First-principles data

Formula; Case; Functional; Remark; Result
pristine Ru(0001); Cl atom (bonded to Si) of intact adsorbed SiMeCl3, surface coverage 0.99 nm⁻²; RPBE ΔSCF on r2SCAN+rVV10 geometries; "its lab check passed, but had no case like this; at best metastable, as a reacted form is lower; the hole is probably overscreened in this small cell; a charge-transfer final state, so the main line may lie higher"; Cl 2p3/2 core-level binding energy (CLBE, Fermi-level reference, aligned to one measured peak) 200.60 eV
bare alpha-Al2O3 (0001); "Cl atom (in C2H6ClSi; bonded to Si) of reacted SiMe2Cl2 (split into C2H6ClSi (on O) and Cl (on Al)), surface coverage 0.73 nm⁻²"; PBEsol ΔSCF on r2SCAN+rVV10 geometries; "its lab check passed, but had no case like this; other products may be lower"; Cl 2p3/2 core-level binding energy (CLBE, from the surface's pre-adsorption vacuum level, aligned to one measured peak) 204.30 eV
pristine Rh(111); "Cl atom (in Cl2MoO; bonded to Mo, and to Rh of the surface) of reacted MoOCl4 (split into Cl2MoO (on Rh) and 2 × Cl (on Rh)), surface coverage 1.01 nm⁻²"; r2SCAN ΔSCF on r2SCAN+rVV10 geometries; "its lab check passed, but had no case like this; other products may be lower"; Cl 2p3/2 core-level binding energy (CLBE, Fermi-level reference, aligned to one measured peak) 198.73 eV
hydroxylated monoclinic HfO2(-111), with 2.3 terminal OH, 2.3 bridging OH and 2.3 H2O per nm²; "Cl atom (in Cl3Si; bonded to Si, and to Hf of the surface; one of 2 alike) of reacted SiCl4 (split into Cl3Si (on Hf and O) and Cl (with no bond to the surface)), coverage 0.76 per nm²"; HSE06 ΔSCF on r2SCAN+rVV10 geometries; "its lab check passed, but had no case like this; other products may be lower"; Cl 2p3/2 core-level binding energy (CLBE, from the surface's pre-adsorption vacuum level, aligned to one measured peak) 204.12 eV
clean NiSi(010) surface (indexed in Pnma with b as the shortest axis); Cl atom (bonded to Ge) of intact adsorbed GeCl4, surface coverage 0.89 nm⁻²; r2SCAN ΔSCF on r2SCAN+rVV10 geometries; "its lab check passed, but had no case like this; the thin slab distorts; the surface is metastable, as it has a lower form; partly dissociated, with a bond stretched by over 18%; at best metastable, as a reacted form is lower; a charge-transfer final state, so the main line may lie higher"; Cl 2p3/2 core-level binding energy (CLBE, Fermi-level reference, aligned to one measured peak) 198.67 eV
silicon (100) surface in the 2×1 reconstruction with one fluorine atom bonded to each dimer atom; Cl atom (bonded to Si of the surface) of reacted ClF3 (split into Cl (on Si) and 3 × F (on Si)), surface coverage 0.85 nm⁻²; r2SCAN ΔSCF on r2SCAN+rVV10 geometries; other products may be lower; Cl 2p3/2 core-level binding energy (CLBE, from the surface's pre-adsorption vacuum level, aligned to one measured peak) 205.74 eV
pristine Al(111); "Cl atom (in Cl3Ti; bonded to Ti) of the adsorbed product of the step TiCl4 → TiCl3* + Cl*, surface coverage 0.91 nm⁻²"; PBEsol ΔSCF on r2SCAN+rVV10 geometries; "its lab check passed, but had no case like this; the product may have lower forms"; Cl 2p3/2 core-level binding energy (CLBE, Fermi-level reference, aligned to one measured peak) 198.46 eV
pristine Ta(110); Cl atom (bonded to 3 Ta of the surface) of reacted SiMe3Cl (split into C3H9Si (on Ta) and Cl (on Ta)), surface coverage 0.81 nm⁻²; PBEsol ΔSCF on r2SCAN+rVV10 geometries; "its lab check passed, but had no case like this; other products may be lower"; Cl 2p3/2 core-level binding energy (CLBE, Fermi-level reference, aligned to one measured peak) 199.82 eV
pristine Mo(110); "Cl atom (bonded to 3 Mo of the surface; one of 3 alike) of reacted NbCl5 (split into Cl2Nb (on Mo) and 3 × Cl (on Mo)), surface coverage 0.89 nm⁻²"; RPBE ΔSCF on r2SCAN+rVV10 geometries; "its lab check passed, but had no case like this; other products may be lower"; Cl 2p3/2 core-level binding energy (CLBE, Fermi-level reference, aligned to one measured peak) 199.42 eV
hydroxylated wurtzite ZnO(10-10), with 3.0 terminal OH, 3.0 bridging OH and 3.0 H2O per nm²; "Cl atom (in Cl3Si; bonded to Si; one of 3 alike) of the adsorbed product of the step O-H* + SiCl4 → O-SiCl3* + HCl, coverage 0.75 per nm²"; PBEsol ΔSCF on r2SCAN+rVV10 geometries; "its lab check passed, but had no case like this; the product may have lower forms"; Cl 2p3/2 core-level binding energy (CLBE, from the surface's pre-adsorption vacuum level, aligned to one measured peak) 204.70 eV